First-principles data

interstitial N atom beneath the θ-CuAl2(001) surface with Al termination, adsorbate density 5.5 N nm⁻² (4/cell), lowest-energy position of the weakest-bound atom for depths from 2.15 to 5 Å, remaining adsorbates on the surface
functional: r²SCAN+rVV10 on rescaled rev-vdW-DF2 geometries
remark: the same calculation in rev-vdW-DF2 missed its lab check on pure metals
energy referenced to nitrogen adsorbed on the surface: 0.72 eV

nitrogen interstitial in the subsurface region of Rh(100), N coverage 5.2 atoms/nm² (3 per cell), most weakly bound atom at its most stable subsurface site within 2.15 Å of the surface, the rest staying adsorbed
functional: r²SCAN+rVV10 on rescaled rev-vdW-DF2 geometries
remark: the same calculation in rev-vdW-DF2 missed its lab check on pure metals
energy referenced to nitrogen adsorbed on the surface: 1.37 eV